C$_5$H$_9$NSe$_3$S [No. 1] | rVV10 | cell volume per atom 13.0 Å³ per atom
Al1 In1 O3 [No. 161], ε$_{biax}$ = -0.5% in the (0001) plane | SCAN+rVV10 | cell volume per atom 10.0 Å³ per atom